DFT results

We ran r2SCAN meta-GGA on orthorhombic CaCoPt₂Si₂ in Cmmm, #65 and found that its N(EF) with SOC is 0.37 per eV per atom and its cohesive energy Ec including the spin-orbit interaction is 5.20 eV per atom.